[rVV10] HfWS2Se2 (space group C2/m): density of states within about 0.2 eV of the Fermi level = 0.587 states/eV per atom, shear modulus (Hill average) = 26.82 GPa, Young's modulus (Hill average) = 66.26 GPa, Poisson's ratio (Hill average) = 0.235
[AM05] Ag2ZnGeSeTe3 (space group Cm): density of states within about 0.2 eV of the Fermi level = 0.116 states/eV per atom
[HSE06] LiAgAsCl6 (space group C2) (remark: doubtful: the average over energy may be far from the value at the Fermi level itself, and can even change the other way): density of states within about 0.2 eV of the Fermi level = 0.361 states/eV per atom
[r2SCAN] Ta3Tl (space group P4/mmm), pressure: 1.5 GPa: density of states within about 0.2 eV of the Fermi level = 0.493 states/eV per atom, mean Fermi velocity = 4.191 10⁵ m/s
[PBEsol] GaSnSb (space group P-3m1), -1.5% uniaxial strain parallel to [1-100]: density of states within about 0.2 eV of the Fermi level = 0.055 states/eV per atom, energy relative to the unstrained cell = 1.295 meV/atom, uniaxial stress, positive in tension = -0.892 GPa
[r2SCAN-L] Hf2MoSiC4 (space group P3m1): density of states within about 0.2 eV of the Fermi level = 0.293 states/eV per atom
[rVV10] ZrHf2Se4Te2 (space group P3m1), on the lattice of ZrPt2Se4Te2: density of states within about 0.2 eV of the Fermi level = 0.213 states/eV per atom
[PBEsol] Ta2NbIn (space group P4/mmm): density of states within about 0.2 eV of the Fermi level = 0.560 states/eV per atom, shear modulus (Hill average) = 74.66 GPa, Young's modulus (Hill average) = 194.3 GPa, elastic constant C11 = 249.2 GPa, elastic constant C12 = 141.9 GPa, elastic constant C13 = 122.6 GPa
[r2SCAN+rVV10] ScZrTi2P2 (space group I4mm): density of states within about 0.2 eV of the Fermi level = 0.681 states/eV per atom
[LDA] Ag3In (space group P-6m2): density of states within about 0.2 eV of the Fermi level = 0.231 states/eV per atom
[HSE06] PdZr2 (space group I4/mcm): density of states within about 0.2 eV of the Fermi level = 0.782 states/eV per atom, elastic constant C11 = 156.1 GPa, elastic constant C12 = 158.6 GPa, elastic constant C13 = 83.46 GPa, elastic constant C33 = 209.8 GPa, elastic constant C44 = 5.44 GPa
[HSE12] TaPdGeSi (space group Pmn21): density of states within about 0.2 eV of the Fermi level = 0.343 states/eV per atom
[optB88-vdW] Ta7Mo (space group P4/mmm): density of states within about 0.2 eV of the Fermi level = 1.254 states/eV per atom
[BEEF-vdW] AuSn2 (space group Pnnm) (remark: doubtful: it relaxed to a cell whose proportions differ from the given one's by over 8%): density of states within about 0.2 eV of the Fermi level = 0.384 states/eV per atom
[r2SCAN+D3(BJ)-ATM+SOC] WRu2Zn (space group P4/mmm): density of states within about 0.2 eV of the Fermi level = 0.485 states/eV per atom, mean Fermi velocity = 3.915 10⁵ m/s
[PBEsol] HfZr2CN2 (space group Imm2): density of states within about 0.2 eV of the Fermi level = 0.279 states/eV per atom, shear modulus (Hill average) = 177.1 GPa, Young's modulus (Hill average) = 433.7 GPa, Drude plasma energy (mean over directions) = 6.943 eV, resistivity times mean free path, ρλ (mean over directions) = 9.224 10⁻¹⁶ Ω m², Poisson's ratio (Hill average) = 0.225
[SG4] Sr2Ir3Rh (space group R-3m): density of states within about 0.2 eV of the Fermi level = 1.017 states/eV per atom
[rev-vdW-DF2] Ti4ZrN4 (space group I4/m), -4.5% biaxial strain in (001), no Poisson relaxation: density of states within about 0.2 eV of the Fermi level = 0.481 states/eV per atom
[PBEsol] Mn2CoSn (space group F-43m), +1% biaxial strain in the (111) plane (remark: doubtful): density of states within about 0.2 eV of the Fermi level = 1.077 states/eV per atom, mean Fermi velocity = 1.048 10⁵ m/s, spin polarisation near the Fermi level = 81.15 %, largest spin moment on one atom = 3.004 μB, energy relative to the unstrained cell = 2.508 meV/atom, mean in-plane stress, positive in tension = 3.160 GPa
[r2SCAN] ordered In0.5Ga0.5Sb (space group P2/m), cell parameters taken from InAuSb2: density of states within about 0.2 eV of the Fermi level = 0.526 states/eV per atom
[LDA] BeCdPb2Bi4 (space group I-4): density of states within about 0.2 eV of the Fermi level = 0.251 states/eV per atom
[MS0] CaCuSi3 (space group I4mm): density of states within about 0.2 eV of the Fermi level = 0.187 states/eV per atom
[HSE06] NiGeSb (space group R-3m), cell parameters taken from NiSnSb: density of states within about 0.2 eV of the Fermi level = 0.488 states/eV per atom
[PBEsol] MgHfPtZn (space group F-43m), pressure: 10 GPa: density of states within about 0.2 eV of the Fermi level = 0.413 states/eV per atom, mean Fermi velocity = 4.153 10⁵ m/s
[rev-vdW-DF2] Zn6Ag2B (space group Fm-3m) (remark: doubtful): density of states within about 0.2 eV of the Fermi level = 0.363 states/eV per atom
[r2SCAN] BaRh2O6 (space group P-31m), cell parameters taken from CaRh2O6: density of states within about 0.2 eV of the Fermi level = 0.467 states/eV per atom
[HSE06] Ba2IrZnN (space group P4/mmm), +1% uniaxial strain along [110]: density of states within about 0.2 eV of the Fermi level = 0.425 states/eV per atom, energy relative to the unstrained cell = 0.272 meV/atom, uniaxial stress, positive in tension = 0.361 GPa
[N12] CaCuB (space group P-6m2) (remark: doubtful: it relaxed to a cell whose proportions differ from the given one's by over 8%): density of states within about 0.2 eV of the Fermi level = 0.632 states/eV per atom, mean Fermi velocity = 5.677 10⁵ m/s, shear modulus (Hill average) = 21.88 GPa, Young's modulus (Hill average) = 60.01 GPa, elastic constant C11 = 121.0 GPa, elastic constant C12 = 93.15 GPa
[HSE06] WRh2 (space group Cmcm): density of states within about 0.2 eV of the Fermi level = 0.487 states/eV per atom
[r2SCAN] PdPt2Bi2 (space group R-3m), (0001) biaxial strain, ε = +2%: density of states within about 0.2 eV of the Fermi level = 0.421 states/eV per atom, energy relative to the unstrained cell = 8.562 meV/atom, mean in-plane stress, positive in tension = 3.066 GPa
[MS-PBEl] Pb3Si5 (space group R3m): density of states within about 0.2 eV of the Fermi level = 0.045 states/eV per atom
[HSE06] NbAl (space group Fd-3m): density of states within about 0.2 eV of the Fermi level = 0.444 states/eV per atom